- wurtzite ZnO (space group P6_3mc), defect pair of Cu incorporated on the Zn sublattice and S incorporated on the O sublattice (Cu_Zn–S_O), charge +2, spin 1/2, about C1 symmetry, nucleus: O with 1 Cu at 1.82 Å and 3 Zn at 1.97 to 2.03 Å, 1.82 Å from the atom with the most spin, mean of 2 alike: r²SCAN on HSE06 geometries (remark: in a test radical the isotropic part was over 25% off the all-electron value) Fermi contact hyperfine coupling a_iso of ¹⁷O -19.5 MHz, anisotropic ¹⁷O hyperfine coupling constant b (A∥ = a + 2b) -16.0 MHz
- amorphous Al2O3/amorphous InGaZn4O7 heterostructure, Al atom (bonded to 4 O at 1.74 to 1.89 Å; 2.6 Å from the defect's centre; 2.2 Å into the amorphous Al2O3 from the interface) at interstitial O (charge 0; 1.4 Å into the amorphous Al2O3 from the interface) in a stack: PBEsol ΔSCF on HSE06 geometries (remark: atoms' shifts narrowly missed their lab check; one small model of the interface; includes a wider rearrangement of the stack; atoms move off their sites; the frozen core made Al's shifts 12% off in test molecules) Al 2p BE shift (reference: mean peak position inside the amorphous Al2O3, defect absent) 0.80 eV, initial-state part of ΔEB(Al 2p) w.r.t. the mean EB of interior sites in amorphous Al2O3 with the defect absent 0.89 eV, screening contribution to the Al 2p binding-energy shift with respect to the average inside the a-Al2O3 without the defect -0.09 eV
- InAl3P4 (space group P-43m), Hf on In's site, an ordered alloy: r²SCAN number of unpaired electrons per defect of charge +1 0.0, number of unpaired electrons per defect of charge 0 1
- clean Au(111), ordered monolayer of the sulfonic acid C12H26O3S (R-SO3H → RSO3* + ½ H2, R = dodecyl), 4.58 molecules per nm², 1 per cell: rev-vdW-DF2 (remark: this kind of calculation missed its lab check; such changes were mostly too negative; without the herringbone reconstruction) ΔΦ -1.46 eV
- reaction Ta(HN(CH3)2)(N(CH3)2)3N* → Ta(N(CH3)2)3N* + HN(CH3)2* on N-terminated ε-TaN(10-11): rev-vdW-DF2 Ta-N bond length in the transition state (breaking bond) 3.20 Å, transition-state imaginary-mode wavenumber with immobile slab atoms, sign dropped 72 cm⁻¹, Bader charge on the adsorbate in the transition state (net) -0.91 e, E_ZPE(TS) − E_ZPE(IS) -0.07 eV
- initially clean Nb(110) after adsorption of 6.5 Br atoms per nm², 0.92 nm² cell: r²SCAN+rVV10 (remark: from a provisional projection) mean Br-Nb ICOHP for added bromine bonded to 3 Nb -2.09 eV, mean BO(Br–Nb) by ICOBI, added Br bonded to 3 Nb 0.33
- clean β-Si3N4(0001) surface, F atom (bonded to Si of the surface) of reacted BF3 (split into BF2 (on N and Si) and F (on Si)), coverage 0.67 per nm²: r²SCAN+rVV10 (remark: the surface is metastable, as it has a lower form; other products may be lower) distance from adsorbate F to the bonded surface Si atom 1.57 Å, vertical distance above the highest heavy atom of the adsorbate-free surface 1.1 Å
- zincblende CdS (space group F-43m), Pb incorporated on the Cd sublattice (Pb_Cd): DD-RSH-CAM r_min(Pb–S), charge state q = +2 2.50 Å, magnitude of the Pb displacement from its lattice site for defect charge +2 0.01 Å, r_min(Pb–S), charge state q = +1 2.65 Å, magnitude of the Pb displacement from its lattice site for defect charge +1 0.02 Å
- gaseous VCp2, name: bis(cyclopentadienyl)vanadium: binary-encounter-Bethe (BEB) theory on G0W0 levels//ωB97X-D3(BJ) (remark: not checked against measurements) total EI cross section (8 eV) 0.229 Å², total EI cross section (10 eV) 1.39 Å², total EI cross section (12 eV) 3.09 Å², total EI cross section (15 eV) 6.39 Å², total EI cross section (20 eV) 12.4 Å², total EI cross section (30 eV) 21.0 Å²
- clean Cu(100), ordered monolayer of the thiol C11H22S (R-SH → RS* + ½ H2, R = undec-10-enyl), 4.51 molecules per nm², 2 per cell: BEEF-vdW on rev-vdW-DF2 geometries (remark: not checked against measurements) work function of the surface without the monolayer 4.73 eV
- m-ZrO2, defect pair of Hf incorporated on the Zr sublattice and interstitial F (Hf_Zr–F_i), charge -1, atom: F with 3 Zr at 2.18 to 2.44 Å and 6 O at 2.28 to 2.63 Å, part of the defect: PBEsol ΔSCF on r²SCAN geometries (remark: such values missed their lab check, which had only other elements) ΔEB(F 1s) relative to F_O (q = +1) -1.85 eV
- β2 phase of the otherwise clean GaAs(001)-(2×4) surface, reaction AsH3(g) + Cl* → AsH2* + HCl(g) (exchange with a surface group; the molecule's H atom bonds to the surface group's Cl atom, and the rest of the molecule stays on the surface) at a surface Ga atom at the trench's edge, a neighbouring As bears H, 2.55 nm² cell: RPBE//r²SCAN+rVV10 (remark: not checked against measurements) activation barrier relative to the adsorbed state 1.52 eV, ETS − E(separated reactants) 1.45 eV, reverse activation energy from the adsorbed products 0.79 eV
- amorphous In-Ga-Zn oxide (In:Ga:Zn = 4:1:1), In atom (with a share of the trapped electrons; neighbours O at 2.07, 2.22, 2.26 and 2.28 Å; nearest metal In at 2.83 Å; 1.9 Å from the defect) at an O vacancy holding one H (charge -1; as H on metal; the missing O was bonded to 3 In and 1 Zn; nearest metals In at 1.9 Å, Zn at 2.2 Å, In at 2.3 Å, In at 2.5 Å and Ga at 3.2 Å): r²SCAN ΔSCF (remark: not checked against measurements; a learned potential made the glass; it may ionize in a larger cell; metals trap two of the electrons, and in HSE06 such forms are almost never as stable as charge +1; without the cell's charged background, about 0.2 eV higher per unit of positive charge) core-electron binding energy shift ΔCEBE of In 3d from the In mean in the defect-free film -0.73 eV
- the reaction Al(Me-amd)(C2H5)* → Al(C2H5)* + Me-amd* on Al/Cu-terminated η2-CuAl(001) (axes b < c < a), Me-amd: N,N'-dimethylacetamidinate: harmonic transition-state theory on RPBE//rev-vdW-DF2 log10 of the forward rate coefficient in s⁻¹ at 200 °C 5.1, log10 of the forward rate coefficient in s⁻¹ at 300 °C 6.7, log10 of the forward rate coefficient in s⁻¹ at 400 °C 7.7, lg(k_rev/s⁻¹) at 300 °C, site-normalised, unit coverages 4.8
- alpha-Al2O3 (space group R-3c), V on Al's site, neutral, 2 unpaired electrons, 1e20 defects/cm³, averaged over directions: r²SCAN + T-matrix and Boltzmann transport (remark: this method missed its lab check; leaves out scattering by the defect's spin or reorientation) drop in κ_lat at T = 300 K 8.9 %, extra thermal resistivity at T = 300 K 2.5 m K/kW
- transition state for diffusion of Si into the Al-terminated γ-TiAl(110) surface, indices of the four-atom cell, 1.5 Si atoms/nm², between its most stable site on the surface and that up to 2.15 Å deep: rev-vdW-DF2 (remark: a whole plane shifted sideways, so it may depend on the slab's size; the saddle leads to a state with a displaced host atom) z(Si) − z(top atoms of clean surface) -2.12 Å, r(Si–nearest Al) 2.32 Å, r(Si–nearest Ti) 2.37 Å, q_Bader(Si) -2.19 e
- gas-phase formation of MoO2(C2H5)I and Al(C2H5)2I from MoO2I2 and Al(C2H5)3 via ligand exchange: ωB97X-D3(BJ) new Mo–C bond length in the first product 2.09 Å, Mayer bond index for the Mo-C bond formed in the first product 1.03, Hirshfeld stockholder charge on the first product's molybdenum atom 0.81 e, Al-I distance (new bond, second product) 2.47 Å, Mayer bond order between the newly bonded Al and I atoms in the second product 1.15, Hirshfeld charge of the aluminum atom in the second product 0.51 e
- CH3CH2I(ads) → C2H5(ads) + I(ads) on Mo(110) at a CH2CHCH2 precoverage of 2.7 nm⁻², 1.12 nm² cell: optB88-vdW//rev-vdW-DF2 (remark: the same calculation in rev-vdW-DF2 missed its lab check on clean surfaces' barriers) intrinsic activation energy of the surface step, from the adsorbed reactant 0.21 eV, transition-state energy relative to the separately adsorbed products 2.19 eV, transition-state destabilization relative to the clean surface, both energies referenced to the gas (positive = less stable) 0.21 eV
- substitutional Ir replacing one Si atom at a depth of 0.3 Å beneath the Si-terminated C49-TiSi2(021) surface, axes a < c < b: r²SCAN+rVV10 on rescaled rev-vdW-DF2 geometries (remark: the same calculation in rev-vdW-DF2 missed its lab check on pure metals; the real surface would probably be partly covered by its own adatoms) energy to replace one silicon atom with iridium using the elemental solids as reservoirs 0.14 eV, energy of the impurity at this site relative to the same kind of site 5.1 Å deep (negative means more stable here) 0.00 eV
- unfunctionalized TiC(100), ordered monolayer of the carboxylic acid C7H6O2 (R-COOH → RCOO* + ½ H2, R = phenyl): rev-vdW-DF2 (remark: this kind of calculation missed its lab check) most favourable monolayer density in terms of energy per molecule (of 3.06, 3.57 and 4.29) 4.29 molecules/nm²
- amorphous In-Ga-Zn-O (In:Ga:Zn = 1:3:6), O atom (bonded to 1 Ga and 2 Zn at 1.81 to 1.98 Å), defect-free, quenched sample 6: HSE06 on r²SCAN geometries (remark: such values missed their lab check; a learned potential made the glass) ¹⁷O QCC (C_Q) 4.38 MHz
- Al(CH2CHCH2)Cl2/NiAl(100) (Al-terminated): detailed balance with unit sticking on RPBE//rev-vdW-DF2 (remark: the same calculation in rev-vdW-DF2 missed its lab check on binding energies) log10 of the thermal desorption rate constant k_des in s⁻¹ at 200 °C -0.7, log10 of the thermal desorption rate constant k_des in s⁻¹ at 300 °C 2.8, log10 of the thermal desorption rate constant k_des in s⁻¹ at 400 °C 5.3
- a-InZnO (In:Zn = 1:5), Zn atom (bonded to 4 O; 3.69 Å from the defect) (the lower in coupling of 2 such) at an O vacancy holding one H (charge -1; as H on metal; the missing O was bonded to 2 In and 2 Zn; nearest metals Zn at 1.8 Å, Zn at 2.0 Å, In at 2.3 Å, In at 2.7 Å and Zn at 3.4 Å): r²SCAN (remark: such values missed their lab check; a learned potential made the glass; it may ionize in a larger cell; metals trap two of the electrons, and in HSE06 such forms are almost never as stable as charge +1) ⁶⁷Zn quadrupole coupling C_Q (eQV_zz/h) 15.3 MHz, quadrupole asymmetry parameter η 0.31
- amorphous In-Ga-Zn-O (In:Ga:Zn = 1:4:1), O atom (bonded to 2 In, 1 Ga and 1 Zn at 1.86 to 2.34 Å), defect-free, quenched sample 4: HSE06 on r²SCAN geometries (remark: such values missed their lab check; a learned potential made the glass) ¹⁷O QCC (C_Q) -3.19 MHz
- monoclinic HfO2 (space group P2_1/c), vanadium incorporated on the Hf sublattice, charge 0, spin 1/2, about C1 symmetry, nucleus: Hf with 7 O at 2.04 to 2.24 Å, 3.39 Å from the atom with the most spin: HSE06 spin-up minus spin-down electron count in the atom's Voronoi cell 0.003 electrons, d-projected spin magnetization within the atom's PAW sphere 0.002 electrons
- Si at the Σ5 (210)[001] symmetric tilt grain boundary in fcc Ir, substituting for Ir 1.2 Å from the boundary plane, one solute atom per 0.83 nm²: r²SCAN (remark: this method missed its lab check) solute segregation energy, referenced to a substitutional site in bulk Ir (negative values favour segregation) -1.28 eV
- amorphous In-Ga-Zn-O (In:Ga:Zn = 10:1:1), In atom (with a share of the trapped electrons; neighbours O at 2.09, 2.12, 2.12 and 2.20 Å; nearest metal Ga at 2.81 Å; 2.05 Å from the defect) at an O vacancy with one H 2.5 Å away (charge -1; as H on metal; the missing O was bonded to 3 In and 1 Ga; the metals nearest to the vacant site are Ga at 1.6 Å, In at 2.1 Å, In at 2.2 Å, In at 2.4 Å and In at 3.6 Å): r²SCAN (remark: such values missed their lab check, which had only other elements; a learned potential made the glass; the structure isn't a minimum in HSE06; metals trap two of the electrons, and in HSE06 such forms are almost never as stable as charge +1) ¹¹⁵In quadrupole coupling C_Q (eQV_zz/h) 209 MHz, quadrupole asymmetry parameter η 0.15
- ceria (CeO2) (space group Fm-3m), Hf incorporated on the Ce sublattice (Hf_Ce): DD-RSH-CAM lower limit of the stable charge states 0.00 e
- a 5-atom Al cluster on bare CoSi2(111), ending in a Si-Co-Si trilayer, unreacted with the surface: RPBE (remark: the same calculation in r2SCAN+rVV10 missed its lab check; the flat form isn't level) heaped or upright minus flat-lying energy difference 0.95 eV
- isolated Pt adatom at the A-type step (square microfacet) of Ru(0001): transition-state theory on RPBE with PBEsol's prefactor (remark: the same calculation in r2SCAN+rVV10 missed its lab check on barriers) intralayer hop rate per path on the terrace, 25 °C 4.7e+07 s⁻¹, intralayer hop rate per path on the terrace, 100 °C 4e+08 s⁻¹, intralayer hop rate per path on the terrace, 250 °C 4.6e+09 s⁻¹, intralayer hop rate per path on the terrace, 400 °C 1.8e+10 s⁻¹
- a-InGaO (In:Ga = 1:1), O atom (of a hydroxyl; neighbours Ga at 1.87 Å (which has 4 O), In at 2.16 Å (5 O); H at 0.996 Å; 1.0 Å from the defect) at interstitial H (charge +1; as a hydroxyl; nearest metals Ga at 2.3 Å, Ga at 2.5 Å, In at 2.7 Å, In at 2.8 Å and Ga at 3.3 Å), 1 eV broadening, energy scale calibrated to ZnO's measured peak: r²SCAN with a full core hole (remark: not checked against measurements; a learned potential made the glass; includes a lasting rearrangement of the glass) absolute height of the 1st of 2 peaks in the oxygen K-edge absorption spectrum 1.27 Mb, O K-edge XAS peak cross-section (peak 2 of 2) 0.39 Mb
- bare GaN(10-10), band of the symmetric C-H stretch of CH3 bonded to Si (the lower in wavenumber of 2 such; one mode per cell) at the reacting site after the step SiMe3(NMe2) → SiMe3* + NMe2*, 1.0 nm² cell: r²SCAN+rVV10 (remark: the product may have lower forms) ⟨d⟩ of the stretching bonds 1.100 Å, interatomic force constant along the bond axis, from the Cartesian Hessian 28.5 eV/Å²